Computed values

- wurtzite ZnO (10-10) slab model (space group P63mc, 6 cation layers, no substrate), 3 adsorbed H2O per face in a 2×1 cell (34 Å²): r2SCAN+rVV10 (remark: not checked against measurements) σ_surf along the 6.46 Å cell vector (tension-positive convention) -0.47 N/m, surface stress perpendicular to the 6.46 Å cell edge (tensile positive) -0.61 N/m, absolute shear surface stress along the 6.46 Å lattice vector 0.00 N/m